DFT results

formula	space group	case	method	E_vac − E_CBM [eV]
Ag2SiSe3	Cmc21	(100) surface, 12.0 Å film	HLE16	5.1
(11-20)-oriented delafossite ScAgO2 surface	-	d_slab = 8.0 Å	HSE06	2.0
(010)-oriented orthorhombic HgZn2O3 surface	Fdd2	d_slab = 10.2 Å	BEEF-vdW	5.3
(11-20)-oriented trigonal Na2CdSTe surface	P3m1	d_slab = 9.1 Å	N12-SX	2.3
monoclinic SnFBr	P21/m	nanosheet, 2-layer slab	TPSS	2.1
Te2As2Se	-	sheet	WC	4.1
Ge2Si10H3	-	nanosheet, bromine replacing the outermost hydrogen	TM	4.7
WMoS4	-	neutral antisite sulfur on the molybdenum sublattice (S_Mo) in a sheet, 24-atom simulation cell	SCAN+rVV10	5.1